DFT results

Crystal & Space group & System & Method & Remark & Enthalpy of formation [eV per atom] & measured \\
\hline
Ga$_4$Al$_3$N$_7$ & Cm & - & TM & doubtful: it includes the strain energy of another functional's geometry & -0.92 & - \\
Al1 Co1 Ga1 Hf2 Ir2 Ni1 & I2$_1$2$_1$2$_1$ & - & r2SCAN meta-GGA & doubtful: it includes the strain energy of another functional's geometry & -0.81 & - \\
W$_3$Ni$_2$N & P4$_1$32 & - & SCAN+rVV10 & doubtful: it includes the strain energy of another functional's geometry & -0.17 & - \\
cesium copper tribromide (CsCuBr$_3$) & I4/mmm & - & PET-OMat-S (machine-learned potential) & - & -1.07 & - \\
Ta4RhCo & P4/mcc & - & r2SCAN meta-GGA & - & -0.26 & - \\
SnHfSi$_2$O$_7$ & C2 & - & rSCAN & doubtful: it includes the strain energy of another functional's geometry & -2.95 & - \\
MgPt$_4$Pd$_4$ & I4/mmm & - & DFT (PBEsol) & - & -0.26 & - \\
TiCoAl & P6$_3$/mmc & - & SevenNet-l3i5 (machine-learned potential) & - & -0.53 & - \\
Co2PdPtNi8 & C2/m & - & DFT (PBEsol) & - & 0.00 & - \\
Co$_3$PtAl$_4$ & R3 & - & PET-OMat-S (machine-learned potential) & - & -0.57 & - \\
LaPtGe2 & Cmcm & - & r2SCAN+SOC & - & -1.01 & - \\
plumboselite (Pb$_3$SeO$_5$) & Cmc2$_1$ & - & r2SCAN+rVV10 & - & -1.24 & - \\
CoNi$_4$Cu$_2$ & C2/m & - & PET-OMat-S (machine-learned potential) & - & 0.03 & - \\
SrMg2P2O8 & P-3 & - & rMS-RPBEl & doubtful: it includes the strain energy of another functional's geometry & -2.63 & - \\
ReMo$_3$TaS$_{10}$ & Cm, no. 8 & - & HSE06+D3(BJ) & doubtful: it includes the strain energy of another functional's geometry & -1.04 & - \\
YNiGa2 & Cmcm & - & PET-OMat-S (machine-learned potential) & - & -0.65 & - \\
Pd6CuAg3Sb2 & Cm & - & DFT (PBEsol) & - & -0.23 & - \\
Nb$_{10}$MoWSn$_4$ & I$\bar{4}$2m & - & DFT (PBEsol) & - & -0.19 & - \\
Zr3Ti3CoSeS & P-6 & - & DFT (PBEsol) & - & -0.89 & - \\
Ga$_2$Si$_2$O$_7$ & P2$_1$/c & - & r2SCAN+D3(BJ) & - & -2.60 & - \\
Ba$_2$MgAu & P4/mmm & - & r2SCAN meta-GGA & - & -0.39 & - \\
Sc$_4$ZrRu$_5$ & P4/mmm & - & DFT (PBEsol) & - & -0.54 & - \\
BaYPt2 & P4/mmm & - & HSE06 hybrid DFT & doubtful: it includes the strain energy of another functional's geometry & -1.07 & - \\
Zr2Ru2Ir3Rh & Fmmm & - & r2SCAN meta-GGA & - & -0.61 & - \\
orthorhombic tungsten telluride & - & - & DFT-LDA & doubtful: it includes the strain energy of another functional's geometry & -0.06 & formation enthalpy -38 kJ/mol (single crystal, 298.15 K, fluorine combustion calorimetry) \\
ZrSnS4 & C2/c & sheet, 1 layer & r2SCAN+D3(BJ) & - & -1.09 & - \\
ordered Mg$_{0.2}$Zn$_{0.8}$O & Immm & - & r2SCAN+D3(BJ) & - & -1.86 & - \\
Ag$_2$RuBr$_6$ & R$\bar{3}$ & - & rVV10 & - & -0.58 & - \\
HfSi$_6$C$_7$ & Imm2 & - & r2SCAN meta-GGA & - & -0.28 & - \\
diindium pentatelluride(I) & - & - & r2SCAN+D3(BJ) & - & -0.31 & In2Te5 (phase not stated): formation enthalpy -175.3 kJ/mol (298.15 K) \\
Rb2CuTaSe4 & Fddd & - & optB88-vdW & doubtful: it includes the strain energy of another functional's geometry & -1.03 & - \\
Sr$_2$NiCuP$_2$ & P$\bar{6}$m2 & - & DFT (PBEsol) & - & -0.88 & - \\